1. Ca₂Zn₅Al₃ (P4̄m2, #115): r2SCAN real permittivity ε′ at 633 nm -4.9, ε_2 at 633 nm 20
2. Pd2AgGa8 (C2/m): r2SCAN real permittivity ε′ at 633 nm -18, ε_2 at 633 nm 34